| Compound | Space group | System | Theory | Remark | Result |
|---|---|---|---|---|---|
| Pt2SSe3 | P3m1 | - | MS2 | doubtful: the average over energy may be far from the value at the Fermi level itself, and can even change the other way | electronic density of states near the Fermi level (within about 0.4 eV) 0.153 states/eV per atom |
| Y2HfN3 | P-3m1 | neutral C interstitial, 24-atom cell | r2SCAN | - | electronic density of states near the Fermi level (within about 0.4 eV) 0.148 states/eV per atom |
| Ga₃BAs₄ | P3m1 | - | PBEsol | - | electronic density of states near the Fermi level (within about 0.4 eV) 0.043 states/eV per atom |
| La₂Pt₄ZnGa₃ | P4̄m2 | neutral V_Ga defect (5-fold site), 30-atom supercell | HISS | - | electronic density of states near the Fermi level (within about 0.4 eV) 0.506 states/eV per atom |
| Ca₆Zn₅Sn | Immm | - | AM05 | - | electronic density of states near the Fermi level (within about 0.4 eV) 0.542 states/eV per atom |
| Sc₂PdCu | Fm3̄m | neutral V_Sc defect, 32-atom supercell | MS-PBEl | - | electronic density of states near the Fermi level (within about 0.4 eV) 0.662 states/eV per atom |
| CaFeNiSi2 | I-4m2 | - | mBEEF | - | electronic density of states near the Fermi level (within about 0.4 eV) 0.439 states/eV per atom |
| Hf₃Ge₂ | P4/mbm | - | r2SCAN | - | electronic density of states near the Fermi level (within about 0.4 eV) 0.603 states/eV per atom |
| VMn₂Al₅ | I4/mmm | neutral Va_Al defect (next to 8 Al and 4 V), 32-atom supercell | SOGGA | - | electronic density of states near the Fermi level (within about 0.4 eV) 0.546 states/eV per atom; electron spin polarization in an energy window around E_F -26.94 %; net magnetic moment of the simulation cell (spin only) 18.76 μB; highest spin moment of any atom 2.418 μB |
| anti-ThCr2Si2-type La₂BiO₂ | - | Sr_Bi defect, on 1 of 5 sublattice sites | HSE06 | - | electronic density of states near the Fermi level (within about 0.4 eV) 0.023 states/eV per atom |
| Ca₂Pt₃Sn | R3̄m | Ni_Pt defect, on 1 of 12 sublattice sites | HSE06 | - | electronic density of states near the Fermi level (within about 0.4 eV) 0.327 states/eV per atom |
| Ti₂AlC MAX phase | P6₃/mmc | Y_Ti defect, on 1 of 16 sublattice sites | vdW-DF3-opt1 | - | electronic density of states near the Fermi level (within about 0.4 eV) 0.465 states/eV per atom |
| Ti₃Cu | P4/mmm | neutral V_Ti defect (next to 4 Cu and 8 Ti), 32-atom supercell | PBEsol | doubtful: the average over energy may be far from the value at the Fermi level itself, and can even change the other way | electronic density of states near the Fermi level (within about 0.4 eV) 1.031 states/eV per atom |
| YAg₆Al₄ | P6̄m2 | neutral Agᵢ defect, 33-atom supercell | r2SCAN | - | electronic density of states near the Fermi level (within about 0.4 eV) 0.274 states/eV per atom |
| YCu₄P₂ | P4₂/mnm | neutral Cu_Y defect, 28-atom supercell | r2SCAN | - | electronic density of states near the Fermi level (within about 0.4 eV) 0.228 states/eV per atom |
| PdNiGe | P4/nmm | - | N12 | - | electronic density of states near the Fermi level (within about 0.4 eV) 0.237 states/eV per atom |
| MnAuCu6 | P-6m2 | neutral Cu vacancy (site 1 of 2), 24-atom cell | HSE06 | not the ground state | electronic density of states near the Fermi level (within about 0.4 eV) 0.273 states/eV per atom; electron spin polarization in an energy window around E_F -3.80 %; net magnetic moment of the simulation cell (spin only) 13.56 μB; highest spin moment of any atom 4.434 μB |
| Ti₂Pt₃Zn₂ | R3̄m | - | PBEsol | - | electronic density of states near the Fermi level (within about 0.4 eV) 0.563 states/eV per atom |
| NbWS₃Se | - | Sb_Se defect in a sheet, on 1 of 6 sublattice sites | HSE06 | - | electronic density of states near the Fermi level (within about 0.4 eV) 0.286 states/eV per atom |
| TaW3S2Se6 | Pm | - | r2SCAN+D3(BJ) | - | electronic density of states near the Fermi level (within about 0.4 eV) 0.244 states/eV per atom |
| Ti₆TaAlC₄ | P6̄m2 | neutral Hᵢ defect, 48-atom supercell | PBEsol | - | electronic density of states near the Fermi level (within about 0.4 eV) 0.460 states/eV per atom |
| Mg2Ir3Zn3 | Amm2 | neutral Ir vacancy (site 1 of 2), 24-atom cell | HISS | - | electronic density of states near the Fermi level (within about 0.4 eV) 0.274 states/eV per atom |
| Au₅Ag₄Zn₄ | P1̄ | neutral Ag_Au defect (next to 3 Ag, 4 Au and 5 Zn), 26-atom supercell | AM05 | doubtful | electronic density of states near the Fermi level (within about 0.4 eV) 0.308 states/eV per atom |
| SrPdIn₄ | P2₁/m | Ag_Pd defect, on 1 of 4 sublattice sites | SOGGA | - | electronic density of states near the Fermi level (within about 0.4 eV) 0.384 states/eV per atom |